Simulation summary

When monoclinic Al6C3TeS2 [C2] is calculated with DFT (LDA) (remark: doubtful: it includes the strain energy of another functional's geometry), the alloy formation enthalpy from the P-4m2 parent compounds Al2CS and Al2CTe is 29.95 meV per atom.